Simulation summary

| Compound | Symmetry | System | Method | Result |
|---|---|---|---|---|
| C10H2Cl2O2S2 | C2/c | - | vdW-DF3-opt2 | reciprocal of the direction-averaged inverse hole effective mass 1.716 m₀ |
| SrPdGa | P-62m | - | DFT (r2SCAN) | mean atomic volume 22.2 Å3/atom |
| Ag3SbO4 | P-43n | - | MACE-MPA-0 (machine-learned potential) | mean atomic volume 16.0 Å3/atom |
| NaHCl2 | Pnnm | +1.5% uniaxial deformation along [010] | hybrid DFT (HSE06) | calculated minimum direct energy gap 6.858 eV; reciprocal of the direction-averaged inverse hole effective mass 1.470 m₀; ΔE vs. the undeformed cell 0.258 meV/atom; applied uniaxial stress (σ > 0 for tension) 0.294 GPa |